| formula | space group | method | remark | enthalpy of mixing ΔH_mix from the Pmc21 end members Ge2SSe and Ge2STe [meV atom⁻¹] |
|---|---|---|---|---|
| Ge8S4Te3Se | Cm, no. 8 | DFT-LDA | doubtful: it includes the strain energy of another functional's geometry | 5.575 |